Computed values

Q: What does r2SCAN meta-GGA give for ordered AgAl<sub>0.5</sub>Ga<sub>0.5</sub>S<sub>0.5</sub>Te<sub>1.5</sub> (space group P1, No. 1)?
A: The harmonic mean of the directional hole effective masses is 0.294 m_0.

Task: estimate the mBEEF result for InS (space group Pnnm, No. 58) ([010], [001] shear strain component = +4.5%).
Answer: harmonic mean of the directional hole effective masses 0.594 m_0